Calculated properties

## N₄Sn₂TaY (Pbca)
r²SCAN+rVV10 results
calculated least direct gap: 0.69 eV

## InAlTeSe (R3m)
HSE06 hybrid DFT results
calculated least direct gap: 0.97 eV

## Bi₂O₄Sr (C2)
optB86b-vdW results
calculated least direct gap: 1.71 eV

## magnesium heptaboride (Imma)
HSE06 hybrid DFT results
calculated least direct gap: 2.48 eV

## lithium yttrium tetrafluoride (I4₁/a)
HSE06 hybrid DFT results
calculated least direct gap: 10.34 eV
lab value: band gap = 10.48 eV

## B₄BeH₂O₈ (P2₁)
HSE06 hybrid DFT results
calculated least direct gap: 9.68 eV

## FeO₄Zr (Pc)
r²SCAN+U results
calculated least direct gap: 1.62 eV

## Ruddlesden–Popper O₇Sr₃V₂
HSE06 hybrid DFT results
calculated least direct gap: 2.12 eV
density: 5.28 g/cm³
energy above competing phases: 11 meV/atom

## BaZnTi2N4 (Pc)
r²SCAN+rVV10 results
calculated least direct gap: 2.04 eV

## potassium monoferrite (Cc)
r2SCAN meta-GGA results
calculated least direct gap: 2.43 eV

## FeO₄RbSi (C2)
HSE06 hybrid DFT results
calculated least direct gap: 3.96 eV

## MgNa₄O₆W (C2/c)
HSE06 hybrid DFT results
calculated least direct gap: 5.14 eV
calculated band gap with spin-orbit coupling: 5.01 eV

## Bi₈Na₁₇Nd₁₁O₃₆ (Cm)
HSE06 hybrid DFT results
remark: 4f levels left out
calculated least direct gap: 1.34 eV
calculated band gap with spin-orbit coupling: 1.20 eV

## BeMgN₃P (Cc)
r2SCAN meta-GGA results
calculated least direct gap: 6.03 eV

## Cu₂S₃Ti (Pmmn), no spin
r²SCAN+rVV10 results
calculated least direct gap: 1.12 eV

## diniobium pentoxide (C2)
r2SCAN meta-GGA results
calculated least direct gap: 2.91 eV
lab value: Nb2O5 (orthorhombic, Pbam): band gap = 3.5 eV

## tellurium disulfide (Ama2)
HSE06 hybrid DFT results
calculated least direct gap: 2.49 eV

## Ba4Fe6O13 (I-43m)
r²SCAN+U results
calculated least direct gap: 3.31 eV

## BaIrO₆Ra₂ (C2/m)
HSE06 hybrid DFT results
calculated least direct gap: 1.98 eV

## CuTaF8 (P2/c)
r²SCAN+rVV10 results
calculated least direct gap: 2.04 eV

## vanadium(V) oxide arsenate (P1)
r2SCAN meta-GGA results
calculated least direct gap: 3.17 eV

## In₂PdSe₆Si (P1)
r²SCAN+rVV10 results
calculated least direct gap: 0.68 eV

## BaN₂O₂Th₂ (R-3m)
HSE06 hybrid DFT results
calculated least direct gap: 2.14 eV

## BaZn2MoN4 (Pmn21)
r2SCAN meta-GGA results
calculated least direct gap: 2.22 eV

## sodium hexafluorophosphate (Fm-3m)
HSE06 hybrid DFT results
calculated least direct gap: 9.80 eV

## FeMgMoO₄ (Imm2)
HSE06 hybrid DFT results
calculated least direct gap: 1.80 eV
density: 5.23 g/cm³

## FrFe2Cl7 (R-3m)
r²SCAN+U results
calculated least direct gap: 0.22 eV

## FeLi₂O₃ (P2₁/c)
r²SCAN+U results
calculated least direct gap: 1.11 eV

## SiTe2 (I-42d)
HSE06 hybrid DFT results
calculated least direct gap: 2.22 eV

## Cu₃FeGaO₉Rh₃ (P3m1)
r²SCAN+U+rVV10 results
calculated least direct gap: 1.16 eV

## BiNiO₆Y₂ (P2₁/c)
r²SCAN+U+rVV10 results
calculated least direct gap: 2.04 eV

## Bi2Cd2Mn3In2Ga2Te8 (Pmm2)
HSE06 hybrid DFT results
calculated least direct gap: 0.79 eV